[r2SCAN] (111)-oriented Mo surface, 4.5-Å-thick slab (remark: doubtful: it includes the strain energy of another functional's geometry): surface energy = 3.15 J/m2; vs lab value: Mo (bcc, Im-3m): mean surface energy = 2.2 J/m²
[PBEsol] Pb3GeSi3C5 (space group P3m1): calculated gap between filled and empty levels = 0.000 eV
[AM05] TiNbCo4 (space group F-43m), Ru_{Co} center, 1/16 substitution (remark: doubtful: it includes the strain energy of another functional's geometry): substitution energy = 0.27 eV
[PBE] SnGeSi (space group P3m1), Bi_{Ge} center (next to 1 Ge and 3 Sn), 1/8 substitution (remark: doubtful): density of states within about 0.4 eV of the Fermi level = 0.162 states/eV per atom
[HSE06@PBE] Hf2Zr2SnS10 (space group P-3m1), Zr_{Hf}[0] center, 45 atoms per supercell (remark: doubtful): calculated widest gap near the Fermi level = 1.692 eV
[PBEsol+D3(BJ)] Al5As3Sb2 (space group Cm): volume = 25.0 Å³/atom
[SevenNet-l3i5 (machine-learned potential)] Ge5SiN8 (space group Pm), Al_{Ge} center (site 1 of 5), 1/10 substitution: substitution energy = -1.36 eV
[r2SCAN] Ti3SeS2 (space group Cm), Hf_{Ti} center (next to 3 S and 3 Se), 1/18 substitution (remark: doubtful: it includes the strain energy of another functional's geometry): substitution energy = 0.11 eV
[r²SCAN+rVV10] GeSSe (space group P3m1), freestanding sheet, 4 monolayers: cleavage energy = 0.32 J/m2
[PBEsol] (11-20)-oriented GaAlP2 surface (space group P3m1), 9.6-Å-thick slab: surface energy = 0.84 J/m2
[PBEsol] IrGa3 (space group P42/mnm): calculated band gap = 0.00 eV
[PET-MAD-S 1.6 (machine-learned potential)] SnCSi (space group P3m1), Al_{Sn} center (4-fold site), 1/8 substitution: substitution energy = -1.21 eV
[PBE+D3(BJ)] BiSbSe3 (space group R3m), freestanding sheet, 1-layer: mean distance to the nearest neighbour = 2.860 Å, height between the outermost atoms = 6.976 Å, lattice constant a = 4.062 Å
[rSCAN] (0001)-oriented dhcp Al surface, 6.9-Å-thick slab (remark: doubtful): density of states within about 0.2 eV of the Fermi level = 0.267 states/eV per atom
[HSE06] (010)-oriented MgCdZn2S4 surface (space group Cm), 7.8-Å-thick slab: electron affinity = 3.27 eV
[HSEsol] (010)-oriented Sc3AlN4 surface (space group C2/m), 7.7-Å-thick slab: ionization energy = 3.96 eV